Simulation summary

HSE06 (partly with r²SCAN force constants) + T-matrix and Boltzmann transport gives a P substitutional on Zn in zincite (ZnO) (+3 charge state, excluding phonon scattering by free carriers, isotropic average) (remark: the same calculation in r2SCAN missed its lab check on dopants that give free carriers; the defect's scattering is probably a little low) a threshold defect concentration (10% decrease in lattice thermal conductivity κ_lat, 300 K) of 3.9e+18 cm^-3 and a threshold defect concentration (50% decrease in lattice thermal conductivity κ_lat, 300 K) of 7e+19 cm^-3.
rev-vdW-DF2 gives one Rh atom on a free-standing 1H-NbS2 monolayer with a top-bottom S vacancy pair at the closest possible separation (where the adatom comes to rest) a net Bader charge of Rh of -0.67 e, a site-projected moment of Rh (Hirshfeld scheme) of 0.00 μB, a net spin moment of 0 μB and a minimum Rh–Nb distance of 2.45 angstrom.
r2SCAN predicts that an O atom (bonded to 2 In and 2 Zn; 3.87 Å from the defect) at an O vacancy holding two H (charge +2; as one H on metal and a hydroxyl; the missing O was bonded to 2 In and 1 Zn; nearest metals Zn at 1.9 Å, In at 2.0 Å, In at 2.3 Å, In at 3.2 Å and In at 3.4 Å) in amorphous indium-zinc oxide (1:1 In:Zn) (remark: such values missed their lab check; a learned potential made the glass) has a ¹⁷O quadrupole coupling C_Q (eQV_zz/h) of 2.69 MHz and a quadrupole asymmetry parameter η of 0.39.
optB88-vdW//rev-vdW-DF2 gives CH3OH_ad → CH2OH_ad + H_ad on Al-terminated γ-TiAl (110) (remark: the same calculation in rev-vdW-DF2 missed its lab check) a barrier height from the adsorbed reactant to the transition state of 1.67 eV and an E_TS − E(gas-phase reactant) of 0.94 eV.